Computed values

α-cristobalite SiO2(101) with 4.9 single silanols per nm², band of the bend of OH bonded to Hf (mixed with the bend of OH bonded to Hf and Si; Hf-O stretch of OH bonded to Hf; the lower in wavenumber of 2 such; one mode per cell) at the reacting site after the step Hf-O-H* + SiMe3(NMe2) → Hf-O-SiMe3* + HNMe2 (earlier: HfCl4 binds at O-H and loses Cl as HCl, then H2O replaces the grafted group's Cl with OH, releasing HCl (three times)), 1.6 nm² cell / r2SCAN+rVV10 (remark: such values missed their lab check in r2SCAN+rVV10; the product may have lower forms; less sure, as it couples to atoms that were held) / ν̃_harm 521 cm-1